Calculated properties

| Compound | Symmetry | Functional | Calculated Eg [eV] |
|---|---|---|---|
| Hf4AlSiC2 | P-6m2 | HISS+SOC | 0.00 |
| ZrPtGeSi | Pmn21 | PBEsol | 0.00 |